At the HSE06 on r2SCAN geometries level, an In atom (bonded to 5 O; 3.58 Å from the defect) at an O vacancy holding one H (charge +1; as H on metal; the missing O was bonded to 2 In and 2 Ga; nearest metals Ga at 1.9 Å, In at 2.1 Å, In at 2.3 Å, Ga at 2.5 Å and Ga at 3.7 Å) in amorphous In-Ga oxide (In:Ga = 1:2) (remark: such values missed their lab check, which had only other elements; a learned potential made the glass; the structure isn't a minimum in HSE06) shows a ¹¹⁵In NMR quadrupolar coupling parameter C_Q of 211 MHz.

At the DFT-r2SCAN level, an In atom (bonded to 6 O; 3.90 Å from the defect) at an O vacancy holding two H (charge 0; as two H on metals; the missing O was bonded to 1 In, 2 Ga and 1 Zn; nearest metals Ga at 1.7 Å, Zn at 1.8 Å, In at 2.2 Å, Ga at 3.1 Å and In at 3.7 Å) in amorphous 2:1:1 indium-gallium-zinc oxide (remark: such values missed their lab check, which had only other elements; a learned potential made the glass) shows a ¹¹⁵In NMR quadrupolar coupling parameter C_Q of -108 MHz and an asymmetry parameter η of the electric field gradient tensor of 0.40.

According to LAK on r2SCAN geometries, an In atom (bonded to 4 O; to 5 O without the defect; 2.28 Å from the defect) at an O vacancy (charge 0; the missing O was bonded to 2 In and 2 Zn; nearest metals Zn at 1.5 Å, In at 1.9 Å, In at 2.3 Å, Zn at 2.3 Å and Zn at 3.5 Å) in amorphous 3:1:1 indium-gallium-zinc oxide (remark: such values missed their lab check, which had only other elements; a learned potential made the glass; it may ionize in a larger cell) has a ¹¹⁵In NMR quadrupolar coupling parameter C_Q of -263 MHz.

According to LAK on r2SCAN geometries, an In atom (bonded to 6 O and 1 H; to 6 O without the defect; 1.92 Å from the defect) at interstitial H (charge -1; as H on metal; nearest metals Zn at 1.8 Å, In at 1.9 Å, In at 2.9 Å, In at 3.3 Å and In at 3.4 Å) in amorphous 10:1:1 indium-gallium-zinc oxide (remark: such values missed their lab check, which had only other elements; a learned potential made the glass; the structure isn't a minimum in HSE06; usually not the lowest form at this charge) has a ¹¹⁵In NMR quadrupolar coupling parameter C_Q of 177 MHz.

At the LAK on r2SCAN geometries level, an In atom (bonded to 6 O; 2.64 Å from the defect) at interstitial H (charge +1; as a hydroxyl; nearest metals Zn at 2.3 Å, Zn at 2.5 Å, Zn at 2.5 Å, In at 2.6 Å and Zn at 2.7 Å) in amorphous oxide of In and Zn in the atomic ratio 1:2 (remark: such values missed their lab check, which had only other elements; a learned potential made the glass) shows a ¹¹⁵In NMR quadrupolar coupling parameter C_Q of -316 MHz.

According to LAK on r2SCAN geometries, an In atom (bonded to 5 O at 2.10 to 2.24 Å) in amorphous In-Ga oxide (In:Ga = 2:1) (defect-free, quenched sample 8) (remark: such values missed their lab check, which had only other elements; a learned potential made the glass) has a ¹¹⁵In NMR quadrupolar coupling parameter C_Q of 268 MHz.

At the r2SCAN with semicore states level, an In atom (bonded to 6 O at 2.09 to 2.34 Å) in amorphous In2O3 (defect-free, quenched sample 7) (remark: such values missed their lab check, which had only other elements; a learned potential made the glass) shows a ¹¹⁵In NMR quadrupolar coupling parameter C_Q of -285 MHz.

At the LAK on r2SCAN geometries level, an In atom (bonded to 5 O and 1 H; to 6 O without the defect; 2.13 Å from the defect) at an O vacancy holding one H (charge -1; as H on metal; the missing O was bonded to 2 In, 1 Ga and 1 Zn; nearest metals In at 2.1 Å, Zn at 2.1 Å, Ga at 2.3 Å, In at 2.9 Å and Ga at 3.4 Å) in amorphous 2:3:1 indium-gallium-zinc oxide (remark: such values missed their lab check, which had only other elements; a learned potential made the glass; it may ionize in a larger cell; metals trap two of the electrons, and in HSE06 such forms are almost never as stable as charge +1) shows a ¹¹⁵In NMR quadrupolar coupling parameter C_Q of 332 MHz.